DFT results

Calculations on the initial uptake of tris(acetylacetonato)ruthenium with no inhibitor on adsorbate-free Ru(0001) against non-crystalline Si3N4 with 4.3 NH2 and 4.3 NH per square nanometre (at 10 Pa precursor) with transition-state theory on r²SCAN+rVV10 (no better than guessing on published processes) (remark: this method missed its lab check on sticking probabilities; first steps on ideal surfaces, not a film's selectivity; one patch of a glass that a learned potential made; the slab has a lower form; this approach missed its lab check on selectivity; uptake on Ru(0001) may be too high) yield a base-10 logarithm of the uptake rate on Ru(0001) relative to Si3N4 at 150 °C of 14.2, a base-10 logarithm of the uptake rate on Ru(0001) relative to Si3N4 at 250 °C of 13.0 and a base-10 logarithm of the uptake rate on Ru(0001) relative to Si3N4 at 350 °C of 12.1.